formula; space group; theory; theoretical band-gap energy [eV]
GeHfO8SiSn; I-4m2, #119; PBEsol; 2.9